Computed values

DFT-r2SCAN run on Zn4TeSe2S (I-42m), (001) surface finished: surface energy = 0.6 J m-2
DFT-r2SCAN run on Al2CTe (I-42d, #122), (102)-oriented surface finished: surface energy = 1.1 J m-2